[HSE06] Ga₃AlP₂Sb₂ (space group P3m1, no. 156): heat of formation = -0.30 eV per atom
[HSE06] Zn₇S₄TeSe₂ (space group Cm, no. 8): theoretical electronic band gap = 1.93 eV
[vdW-DF-C09] CsNaHgSe₂ (space group I4̄m2, no. 119): wavenumber of the lowest-lying optical phonon at the Brillouin zone centre (negative if imaginary) = 50.43 1/cm
[PBEsol] Hf₃InN (space group Pm3̄m, no. 221): volume = 17.2 Å^3/atom
[HSE12s] LaRu₂Si₂N (space group I4/mmm, no. 139), uniaxial strain ε = -1.5% along [110]: D(E) averaged from about 0.2 eV below to about 0.2 eV above EF = 0.152 states/eV per atom, strain energy per atom = 2.530 meV atom⁻¹, uniaxial stress (tension positive) = -3.413 GPa
[r2SCAN+SOC] AlGa₁₁ (space group Cm, no. 8): D(E) averaged from about 0.4 eV below to about 0.4 eV above EF = 0.226 states/eV per atom
[r2SCAN] PdCd₃ (space group Fmmm, no. 69): length of lattice vector a = 5.867 Å, b lattice parameter = 5.836 Å, c-axis length = 8.664 Å, ρ_calc = 9.933 g/cm³, average distance from each atom to its closest neighbor = 2.918 Å, avg. distance from Cd to its 12 NNs = 2.972 Å
[PET-MAD-S 1.6 (machine-learned potential)] HfVTi2N4 (space group Pmmm): volume = 9.9 Å^3/atom
[r2SCAN] ScAlN₂ (space group I4₁/amd, no. 141): volume = 10.0 Å^3/atom
[r2SCAN+D3(BJ)] W2Re2S7Se (space group P3m1): D(E) averaged from about 0.4 eV below to about 0.4 eV above EF = 0.461 states/eV per atom
[PET-OMat-S+D3(BJ) (machine-learned potential)] InGaS3 (space group Cmc21): volume = 22.2 Å^3/atom
[HSE06] Cs₂BiOF₅ (space group I4mm, no. 107): theoretical electronic band gap = 3.65 eV
[r2SCAN] Ru2Ni2Co (space group Immm): total magnetic moment per atom = 0.59 μB per atom
[PBEsol0] cubic antiperovskite Mg₃NAs: theoretical lowest direct band-gap energy E_dir = 3.001 eV
[PBEsol] Li₃AgTe (space group P6₃/m, no. 176): wavenumber of the lowest-lying optical phonon at the Brillouin zone centre (negative if imaginary) = -63.01 1/cm
[HISS] NbSe₂I₂ (space group C2/m, no. 12): theoretical electronic band gap = 2.15 eV
[PBEsol] KBaSb (space group P4/nmm, no. 129) (remark: doubtful: the cell is unstable against strain in DFT): C11 = 20.41 GPa, C12 = 1.23 GPa, C13 = 11.31 GPa, C33 = 26.41 GPa, C44 = -5.23 GPa
[r2SCAN] Au₂InAlS₂Se₂ (space group C2, no. 5): wavenumber of the lowest-lying optical phonon at the Brillouin zone centre (negative if imaginary) = 23.85 1/cm
[SOGGA] PtCu (space group P6₃/mmc, no. 194): D(E) averaged from about 0.4 eV below to about 0.4 eV above EF = 0.527 states/eV per atom
[r2SCAN] Ru₂AlSi₂ (space group P3̄m1, no. 164): wavenumber of the lowest-lying optical phonon at the Brillouin zone centre (negative if imaginary) = 133.8 1/cm
[PET-OMat-S+D3(BJ) (machine-learned potential)] MgZnSiO₄ (space group Imma, no. 74): shear modulus (VRH average) = 95.75 GPa, Young's modulus (Voigt–Reuss–Hill average) = 242.0 GPa, Poisson's ratio νH in the Hill approximation = 0.264, polycrystalline longitudinal sound velocity = 8.212 km s⁻¹, S-wave velocity of the polycrystalline material = 4.650 km s⁻¹, θD^el = 720.9 K
[r2SCAN+D3(BJ)-ATM] CsRb₃TeSe (space group I2₁2₁2₁, no. 24): electron effective mass = 0.33 m₀
[BLYP] ZrTaNbSi₆ (space group P2, no. 3): heat of formation = -0.20 eV per atom
[PBEsol] YbNi₂Si₂ (space group I4/mmm, no. 139), under biaxial strain of -1.5% in the (100) plane: volume = 14.2 Å^3/atom